half-Heusler ScNiSb was studied in PBEsol, where its cell volume per atom equals 18.3 Å³/atom.
YLu3Pt4Sb4 [#215] was studied in PBEsol, where its cell volume per atom equals 22.6 Å³/atom.